crystal & space group & case & theory & result \\
\hline
Na$_3$Co$_3$Ge$_4$O$_{14}$ & Cm, #8 & - & HSE06 & calculated smallest direct band-gap energy E$_g$,dir 4.70 eV \\
Ag$_2$InGaTe$_4$ & I$\bar{4}$, #82 & temperature: 300 & Boltzmann equation in r²SCAN+rVV10 & isotropic average of the lattice thermal conductivity tensor at room temperature (Boltzmann transport, r2SCAN meta-GGA) 1.47 W/(m·K); lattice contribution to the thermal conductivity along the least conducting axis at room temperature, calculated by solving the BTE with the r²SCAN functional 1.46 W/(m·K); κ$_L$ anisotropy (max/min) at room temperature from the r²SCAN phonon BTE 1.01; r2SCAN BTE mode-averaged phonon linewidth normalized by frequency at room temperature 4.28 %; ratio of coherence conductivity κ$_c$ to total lattice thermal conductivity κ$_L$ at room temperature (BTE with the r2SCAN functional) 5.59 % \\
SrSiO3 & Pm-3m & - & Boltzmann equation in r²SCAN & ratio of coherence conductivity κ$_c$ to total lattice thermal conductivity κ$_L$ at room temperature (BTE with the r2SCAN functional) 3.07 %; κ$_L$ anisotropy (max/min) at room temperature from the r²SCAN phonon BTE 1.00; lattice contribution to the thermal conductivity along the least conducting axis at room temperature, calculated by solving the BTE with the r²SCAN functional 17.06 W/(m·K); average frequency-normalised phonon broadening at room temperature at the r2SCAN level 2.0 %; mean phonon thermal conductivity at room temperature calculated with the r2SCAN functional 17.06 W/(m·K) \\
TlAlO2 & R32 & - & r²SCAN+rVV10 & net magnetization 0.0 Bohr magnetons per atom \\